Calculated properties

dissociation step Ti(CH3)2(a) → Ti(CH3)(a) + CH3(a) on the Si-terminated C49-TiSi2(021) slab (bulk cell with a < c < b) / optB88-vdW//rev-vdW-DF2 (remark: the same calculation in rev-vdW-DF2 missed its lab check; a bond is so stretched that an adsorbate may be little more than its pieces; the path may not begin at the reactant's pose; DFT didn't follow the whole path) / intrinsic activation energy of the surface step, from the adsorbed reactant: 0.15 eV
reaction Ir(MeCp)(chd)* → Ir(cyclo[C(CH2)CHCHCHCH])(chd)* + H* on Ir(111), chd: 1,3-cyclohexadiene / optB88-vdW//rev-vdW-DF2 (remark: the same calculation in rev-vdW-DF2 missed its lab check) / intrinsic activation energy of the surface step, from the adsorbed reactant: 0.71 eV / ETS − E(gas-phase reactant): -0.55 eV
elementary step SiF3* → SiF2* + F* on the Ni-terminated (100) surface of δ-Ni2Si (axes b < a < c) / optB88-vdW//rev-vdW-DF2 (remark: the same calculation in rev-vdW-DF2 missed its lab check) / intrinsic activation energy of the surface step, from the adsorbed reactant: 0.95 eV
reaction TiF3(a) → TiF2(a) + F(a) on Al-terminated γ-TiAl(110) / rev-vdW-DF2 (remark: this method missed its lab check) / intrinsic activation energy of the surface step, from the adsorbed reactant: 0.72 eV
the reaction OSiO* → SiO* + O* on Mo(321) / r²SCAN+rVV10//rev-vdW-DF2 (remark: the same calculation in rev-vdW-DF2 missed its lab check) / intrinsic activation energy of the surface step, from the adsorbed reactant: 0.40 eV
reaction CO* → C* + O* on Si-terminated CoSi2(111) precovered with 16.1 Si per nm², A = 1.12 nm² / RPBE//rev-vdW-DF2 (remark: the reactant is unbound in this method, so this means little) / intrinsic activation energy of the surface step, from the adsorbed reactant: 1.87 eV
dissociation of adsorbed Ta(CH3O)5 into adsorbed Ta(CH3O)4 and CH3O on the Al-terminated Al3Ta(110) surface precovered with 17.2 aluminum atoms per nm², A = 1.86 nm² / r²SCAN+rVV10//rev-vdW-DF2 (remark: the same calculation in rev-vdW-DF2 missed its lab check on clean surfaces' barriers; the barrier may be too high, as the path starts above the reactants' lowest state) / intrinsic activation energy of the surface step, from the adsorbed reactant: 0.83 eV / ETS − E(gas-phase reactant): -1.61 eV
Al(C2H5)3* dissociation to Al(C2H5)2* and C2H5* on the Al-terminated θ-CuAl2(001) surface at an acac precoverage of 2.2 nm⁻², 1.83 nm² cell, acac: acetylacetonate / optB88-vdW//rev-vdW-DF2 (remark: the same calculation in rev-vdW-DF2 missed its lab check on clean surfaces' barriers; the surface itself rearranges; the layer rearranges into a higher form than its reference, and a lower one may exist; the layer has a lower arrangement that the search missed; only an estimate, as no saddle converged) / intrinsic activation energy of the surface step, from the adsorbed reactant: 0.52 eV